Calculated properties

HSE06 gives ordered Ba₀.₅Sr₀.₅O in P3̄m1, trigonal (2 + 2 superlattice) a shear modulus (Hill average) of 37.01 GPa, a Young's modulus (Hill average) of 96.31 GPa, a Poisson's ratio (Hill average) of 0.301, a longitudinal speed of sound in a polycrystal of 4.763 km/s, a transverse speed of sound in a polycrystal of 2.541 km/s and an elastic Debye temperature of 318.9 K.

r2SCAN+SOC predicts that YAgSi in P6₃/mmc, hexagonal has an energy of formation of -0.61 eV/atom.

PBEsol predicts that Ta₂Si₃ in C2/m, monoclinic has an energy of formation of -0.39 eV/atom.

HSE06 predicts that ordered PbSe₀.₅S₀.₅ in P3̄m1, trigonal (3 + 3 superlattice) has a volume of 27.9 Å³/atom.

WC gives Cu2AlGaO4 in P-6m2 (2 + 2 superlattice) a mean electron mass of 0.62 m_e.

PBEsol predicts that D022 VNi₃ has an energy of formation of -0.27 eV/atom.

HSE06 predicts that Ti₂TaMoCu₂ in P2₁/m, monoclinic (2 + 2 superlattice) has a density of states within about 0.4 eV of the Fermi level of 0.561 states/eV per atom.

PET-OMat-S (machine-learned potential) predicts that Ta₂Nb₂Mn₃Fe in Pmm2, orthorhombic (2 + 2 superlattice) has an elastic Debye temperature of 386.2 K.

PBEsol gives NbMoAs₄ in P2/c, monoclinic (2 + 2 superlattice) a calculated band gap of 0.00 eV.

HSE03 predicts that a two-dimensional crystal of Sb₂SSe₂ (two layers, parallel, Se over S) has an electron affinity of 4.86 eV.

TASK gives CdHgOTe in I2₁2₁2₁, orthorhombic (1 + 1 superlattice) a reflectance at 589 nm of 29.21 %, a refractive index at 589 nm of 3.101, an extinction coefficient at 589 nm of 0.838, a refractive index at 193 nm of 2.183 and an extinction coefficient at 193 nm of 1.261.

MVS predicts that ordered Hf₀.₅Zr₀.₅GeSe₄ in I4̄, tetragonal has a density of states within about 0.4 eV of the Fermi level of 0.155 states/eV per atom.

PBEsol+DMFT gives ordered Mn₂FeAl₀.₅Ga₀.₅ in Pmmm, orthorhombic (2 + 2 superlattice) a largest lasting moment of a d shell in the paramagnet of 2.031 μB and a largest instantaneous moment of a d shell of 2.715 μB.

PET-OMat-S (machine-learned potential) predicts that ordered Fe₂CoSi₀.₅Ge₀.₅ in Pmn2₁, orthorhombic (2 + 2 superlattice) has an energy of formation of -0.27 eV/atom.

vdW-DF-cx predicts that Pt2CoNi2Al3 in R3m has a density of states within about 0.4 eV of the Fermi level of 0.873 states/eV per atom, a spin polarisation near the Fermi level of -41.68 % and a largest spin moment on one atom of 1.271 μB.

r2SCAN gives YBiIn₂O₆ in P6̄m2, hexagonal (2 + 2 superlattice) a mean electron mass of 0.50 m_e.